DFT results

With ωB97X-D3(BJ), we obtain for gaseous Hf(NMe2)3(SMe)⁻ (doublet, anion of: tris(dimethylamido)(methanethiolato)hafnium) (remark: the ion is at best metastable) a maximum Hirshfeld spin population on a single dimethylamido ligand of 0.11 and a Hirshfeld spin population on the methanethiolato ligand of 0.14.